{"formula": "hexagonal Ir3ScB2", "sg": "#189", "xc": "r2SCAN meta-GGA", "remark": "the magnetic order is undecided", "max. atomic moment [μ_B]": 0.19, "μ_0M [T]": 0.04, "magnitude of the spin polarisation of the Fermi-level density of states [%]": 35, "E(lowest non-FM order) − E(FM) [meV per magnetic atom]": -1}
{"formula": "cubic double perovskite OsCaBa2O6", "xc": "r2SCAN meta-GGA", "max. atomic moment [μ_B]": 0.90, "μ_0M [T]": 0.16, "magnitude of the spin polarisation of the Fermi-level density of states [%]": 100, "E(lowest non-FM order) − E(FM) [meV per magnetic atom]": 5}
{"formula": "orthorhombic GaY3O", "sg": "#63", "xc": "r2SCAN meta-GGA", "max. atomic moment [μ_B]": 0.11, "μ_0M [T]": 0.00, "magnitude of the spin polarisation of the Fermi-level density of states [%]": 0.00}
{"formula": "FeSi-type CoGe", "xc": "r2SCAN meta-GGA", "remark": "the magnetic order is undecided", "max. atomic moment [μ_B]": 0.50, "μ_0M [T]": 0.00, "magnitude of the spin polarisation of the Fermi-level density of states [%]": 0.00, "E(lowest non-FM order) − E(FM) [meV per magnetic atom]": -3}
{"formula": "tetragonal TaCrO4", "sg": "#109", "xc": "r2SCAN meta-GGA", "remark": "the magnetic order is undecided", "max. atomic moment [μ_B]": 2.42, "μ_0M [T]": 0.54, "E(lowest non-FM order) − E(FM) [meV per magnetic atom]": -3}
{"formula": "Sr2RhC2", "sg": "P-3m1", "xc": "r2SCAN meta-GGA", "remark": "the magnetic order is undecided", "max. atomic moment [μ_B]": 0.01, "magnitude of the spin polarisation of the Fermi-level density of states [%]": 18}
{"formula": "triclinic Ni3CuO6", "sg": "#2", "xc": "r2SCANh", "remark": "the magnetic order is undecided", "max. atomic moment [μ_B]": 0.89, "μ_0M [T]": 0.11}
{"formula": "tetragonal Co4Fe3", "sg": "#139", "xc": "r2SCAN meta-GGA", "max. atomic moment [μ_B]": 3.06, "μ_0M [T]": 2.36, "magnitude of the spin polarisation of the Fermi-level density of states [%]": 25, "E(lowest non-FM order) − E(FM) [meV per magnetic atom]": 93}
{"formula": "triclinic W2FeLi2O8", "sg": "#2", "xc": "r2SCAN+U", "max. atomic moment [μ_B]": 3.42, "μ_0M [T]": 0.00, "E(lowest non-FM order) − E(FM) [meV per magnetic atom]": -2}
{"formula": "Zr4NbC4", "sg": "I4/m", "xc": "r2SCAN meta-GGA", "remark": "the magnetic order is undecided", "max. atomic moment [μ_B]": 0.13, "magnitude of the spin polarisation of the Fermi-level density of states [%]": 5, "E(lowest non-FM order) − E(FM) [meV per magnetic atom]": 3}
{"formula": "cubic TcRb2Br6", "sg": "#225", "xc": "r2SCAN+rVV10", "max. atomic moment [μ_B]": 2.20, "μ_0M [T]": 0.00, "E(lowest non-FM order) − E(FM) [meV per magnetic atom]": -13}
{"formula": "trigonal CrTi4Ge3", "sg": "#162", "xc": "r2SCAN meta-GGA", "max. atomic moment [μ_B]": 1.75, "μ_0M [T]": 0.07, "magnitude of the spin polarisation of the Fermi-level density of states [%]": 37, "E(lowest non-FM order) − E(FM) [meV per magnetic atom]": 38}
{"formula": "orthorhombic Co2TiHf2Si3", "sg": "#63", "xc": "r2SCAN meta-GGA", "remark": "the magnetic order is undecided", "max. atomic moment [μ_B]": 0.71, "μ_0M [T]": 0.00, "magnitude of the spin polarisation of the Fermi-level density of states [%]": 0.00, "E(lowest non-FM order) − E(FM) [meV per magnetic atom]": -1}
{"formula": "orthorhombic RuEuB4", "sg": "#55", "xc": "r2SCAN meta-GGA", "max. atomic moment [μ_B]": 6.38, "μ_0M [T]": 1.16, "magnitude of the spin polarisation of the Fermi-level density of states [%]": 62, "E(lowest non-FM order) − E(FM) [meV per magnetic atom]": 13}
{"formula": "Heusler AlMnAu2", "xc": "r2SCAN meta-GGA", "remark": "the magnetic order is undecided", "max. atomic moment [μ_B]": 4.11, "μ_0M [T]": 0.75, "magnitude of the spin polarisation of the Fermi-level density of states [%]": 31, "E(lowest non-FM order) − E(FM) [meV per magnetic atom]": 5, "experiment": "saturation magnetisation = 0.406 T (0 K)"}
{"formula": "orthorhombic GaScMnS4", "sg": "#74", "xc": "r2SCAN meta-GGA", "max. atomic moment [μ_B]": 4.30, "μ_0M [T]": 0.00, "E(lowest non-FM order) − E(FM) [meV per magnetic atom]": -18}